a Ca2CdSbBi(100) slab (space group Cmc21, #36) (4.7 Å film) was studied in HISS, where its electron affinity (EA) equals 3.54 eV.
Within HISS, a NaIrS2(11-20) slab (space group P-3m1, #164) (9.1 Å film) is found to have an IP of 5.38 eV.
A neutral N interstitial in Zr4BN2 (space group P21/m) (28-atom cell, from the pure elements) was studied in SevenNet-0 (machine-learned potential), where its defect formation energy equals -2.33 eV.
Sn_Al in La6AlBi (space group P4/mmm, #123) (1 in 4) was studied in r2SCAN+SOC, where its D(E) averaged from about 0.4 eV below to about 0.4 eV above E_F equals 1.176 states/eV per atom.
an ordered Sn0.5Ge0.25Si0.25(10-10) slab (space group P-3m1, #164) (11.0 Å film, hydrogen-capped) was studied in HSE12s, where its theoretical energy gap equals 0.00 eV.
B_i^× in Sc4Si3 (space group I-43d, #220) (28-atom cell, Si-rich) was studied in BLYP (remark: doubtful: it includes the strain energy of another functional's geometry), where its defect formation energy equals 1.12 eV.
Within PBEsol0, zinc-blende InN is found to have a theoretical largest gap near E_F of 1.063 eV and a theoretical gap between the highest occupied and lowest unoccupied levels of 1.063 eV. Experiment gives it a band gap of 0.61 eV (zincblende, direct).
Within PBEsol+DMFT, Sb substituting for Al (6-fold site) in δ-Al3Ni2 (space group P-3m1) (1 in 18) is found to have a maximum long-time d-shell magnetic moment in the paramagnetic phase of 0.019 μ_B and a max. d-shell μ_inst of 0.940 μ_B.
Within mTASK, Si_O (6-fold site) in Ba3SrNb2O9 (space group P-3m1, #164) (1 in 18) (remark: doubtful: the moment doesn't fit the electron count, so bands are partly filled on this k-mesh) is found to have a net spin magnetisation per cell of 1.774 μ_B and a maximum spin magnetic moment on a single atom of 0.481 μ_B.
Within HSEsol, CdZrF6 (space group Fm-3m, #225) is found to have a theoretical energy gap of 8.14 eV.
Within DFT (r2SCAN), Al_Ge (4-fold site) in La2Ir4Ge3Si (space group C222, #21) (1 in 9) is found to have a cell length a of 6.018 angstrom, a lattice parameter b of 6.008 angstrom, a c lattice constant of 10.21 angstrom, a mean distance between the dopant and its 4 nearest neighbours of 2.481 angstrom and a change in average atomic volume of -0.094 %.
Within PBEsol0, a neutral Ge-on-Ir antisite in TiMnIrGe (space group F-43m) (32-atom cell) is found to have a theoretical largest gap near E_F of 1.195 eV, a theoretical gap between the highest occupied and lowest unoccupied levels of 1.195 eV, a net spin magnetisation per cell of 1 μ_B and a maximum spin magnetic moment on a single atom of 0.262 μ_B.
Within DFT (PBEsol), V_O^× in GdPd2O4 (space group I41/a, #88) (28-atom cell, from the pure elements) is found to have a defect formation energy of 2.48 eV.
Within PET-OMat-S+D3(BJ) (machine-learned potential), V_Zn^× in 2H-ZnS (36-atom cell, S-rich) is found to have a defect formation energy of 2.41 eV.
Within MGGAC, a Hf2Au3(101) slab (space group P4/nmm, #129) (10.2 Å film) is found to have a work function φ of 3.91 eV.
The (11-20) surface of Y3Sb2Se (space group P-3m1) (8.5 Å film) was studied in hybrid DFT (HSE06), where its theoretical energy gap equals 0.00 eV.
Within MS-B86bl, the (100) surface of CuZrP2 (space group P4/nmm) (7.1 Å film) is found to have a theoretical energy gap of 0.00 eV.
Within MACE-MPA-0 (machine-learned potential), TiNb3Al8 (space group Cm, #8) is found to have a bulk modulus B_0 of 145 GPa.
V_Cr^× in Zr2Ti2CrN5 (space group I4/mmm, #139) (50-atom cell) was studied in r2SCAN+rVV10, where its D(E) averaged from about 0.4 eV below to about 0.4 eV above E_F equals 0.325 states/eV per atom, its spin polarization P close to the Fermi level equals -1.68 %, its net spin magnetisation per cell equals 10.74 μ_B and its maximum spin magnetic moment on a single atom equals 2.409 μ_B.
Within PET-OMAD-S (machine-learned potential), ordered Ba0.5Ca0.5As (space group P-6m2, #187) is found to have a bulk modulus B_0 of 40 GPa.
a BaScSn(100) slab (space group P4/nmm, #129) (9.9 Å film) was studied in DFT (PBEsol), where its surface formation energy equals 0.83 J m-2.
Within SOGGA11, Ir substituting for V in GdVO4 (space group I41/amd) (1 in 6) is found to have a net spin magnetisation per cell of 42 μ_B and a maximum spin magnetic moment on a single atom of 6.783 μ_B.
Mo2ReSnS8 (space group Cm) was studied in r2SCAN+rVV10, where its cell length a equals 6.649 angstrom, its lattice parameter b equals 24.47 angstrom and its c lattice constant equals 3.223 angstrom.
Within optB88-vdW, Li substituting for Au (site 4 of 5) in Mg3Au12In (space group P4/mmm) (1 in 24) is found to have a D(E) averaged from about 0.4 eV below to about 0.4 eV above E_F of 0.308 states/eV per atom.